Calculated properties

Within r2SCAN with HSE06 band edges, Pm incorporated on the Y sublattice (PmY) in YCuSe2 [C2/m] (optimal growth conditions for forming the defect) is found to have a formation energy (E_F = E_g/2) of 0.18 eV.
Ti incorporated on the Al sublattice (TiAl) in Al2Si2O7 [C2/m] (optimal growth conditions for forming the defect) was studied in r2SCAN with HSE06 band edges (remark: The perfect crystal gains by a distortion that a defect or a carrier set off in another calculation, so it is probably unstable at 0 K, and these numbers are for the undistorted form; Its formation energy is below zero at every Fermi level, so either the crystal takes up this defect in bulk, or a competing phase that would limit it isn't listed), where its formation energy (E_F = E_g/2) equals -0.66 eV.
Within r2SCAN+rVV10 with HSE06 band edges, N incorporated on the Se sublattice (NSe) in AgBi2Se3Cl [P2_1/m] (at (0.05, 0.25, 0.15), Wyckoff 2e, for the growth condition that minimizes the defect's E_f) is found to have a formation energy (E_F = E_g/2) of 3.03 eV.
A Ti vacancy (VTi) in Y4Ti3GeO14 [R-3m] (optimal growth conditions for forming the defect) was studied in r2SCAN with HSE06 band edges, where its formation energy (E_F = E_g/2) equals 4.06 eV.
A Ga vacancy (VGa) in ordered In0.75Ga0.25N [Cm] (μ_i fixed by the host's decomposition phases) was studied in r2SCAN with HSE06 band edges, where its formation energy (E_F = E_g/2) equals 3.86 eV.
A H vacancy (VH) in CsRbPtH2 [R3m] (3a site, fractional coordinates 0, 0, 0.83, growth limit where the defect forms most readily) was studied in r2SCAN+rVV10 with HSE06 band edges, where its formation energy (E_F = E_g/2) equals 0.83 eV.
Within r2SCAN+rVV10 with HSE06 band edges, interstitial Ba (Ba_i) in Ba3TiS5 [I4/mcm] (optimal growth conditions for forming the defect) (remark: further charges may be stable) is found to have a formation energy (E_F = E_g/2) of 3.74 eV.
C vacancy in ScAlCO [P63mc] (in the growth that favours it most) was studied in r2SCAN with HSE06 band edges (remark: further charges may be stable), where its formation energy (E_F = E_g/2) equals 1.42 eV.
Al incorporated on the Ge sublattice (AlGe) in chalcopyrite BeGeAs2 (optimal growth conditions for forming the defect) was studied in r2SCAN with HSE06 band edges, where its formation energy (E_F = E_g/2) equals -0.12 eV.
Al incorporated on the Mg sublattice (AlMg) in Sr3Mg2Cu2As4 [P-3m1] (optimal growth conditions for forming the defect) was studied in r2SCAN with HSE06 band edges, where its formation energy (E_F = E_g/2) equals 0.55 eV.
N incorporated on the O sublattice (NO) in SrSnO3 [Imma] (8g (0.25, 0.04, 0.25), in the defect's most favourable growth limit) was studied in r2SCAN with HSE06 band edges (remark: The perfect crystal gains by a distortion that a defect or a carrier set off in another calculation, so it is probably unstable at 0 K, and these numbers are for the undistorted form), where its formation energy (E_F = E_g/2) equals 2.98 eV.
Within r2SCAN with HSE06 band edges, O vacancy in Ca5Ga6O14 [Cmc21] (site 8b at 0.16 0.15 0.91, in the growth that favours it most) (remark: further charges may be stable) is found to have a formation energy (E_F = E_g/2) of -0.01 eV.
Mg incorporated on the Y sublattice (MgY) in SrY2O4 [Cmcm] (optimal growth conditions for forming the defect) was studied in r2SCAN with HSE06 band edges, where its formation energy (E_F = E_g/2) equals 0.59 eV.
A Ta vacancy (VTa) in TaTe4I [P-1] (μ_i fixed by the host's decomposition phases) was studied in r2SCAN+rVV10 with HSE06 band edges (remark: further charges may be stable), where its formation energy (E_F = E_g/2) equals 1.92 eV.
Within r2SCAN with HSE06 band edges, a Cl vacancy (VCl) in SrHg2O2Cl2 [P2_1/c] (4e site (0.46, 0.6, 0.11), in equilibrium with the decomposition products of the host) is found to have a formation energy (E_F = E_g/2) of 0.03 eV.
Within r2SCAN with HSE06 band edges, Mn incorporated on the Li sublattice (MnLi) in gamma-LiBO2 (optimal growth conditions for forming the defect) (remark: further charges may be stable) is found to have a formation energy (E_F = E_g/2) of 1.45 eV.